First-principles data

unsupported (111) nanosheet comprising 5 cationic layers of orthorhombic Pca21-HfO$_{2}$, polar axis c, with 1 × (O replaced by N on the positive face and O replaced by F on the negative face) per 45 Å² cell | r²SCAN+rVV10 (remark: not checked against measurements) | average Bader charge per cation in cation layer 1 from the P+ surface 2.62 e | average Bader charge per cation in cation layer 2 from the P+ surface 2.64 e | average Bader charge per cation in cation layer 3 from the P+ surface 2.66 e | average Bader charge per cation in cation layer 4 from the P+ surface 2.67 e | average Bader charge per cation in cation layer 5 from the P+ surface 2.65 e